First-principles data

Crystal & Case & Theory & Remark & Adsorbate–substrate bond distance d(Xe–Zr) [Å] & Height h above the top non-H atom of the adsorbate-free slab [Å] \\
\hline
pristine monoclinic ZrO2(-111) & Xe atom (bonded to Zr of the surface) of reacted XeF2 (split into Xe (on Zr) and 2 × F (on Zr)), surface coverage 0.75 nm⁻² & r2SCAN+rVV10 & other products may be lower & 3.34 & 2.1 \\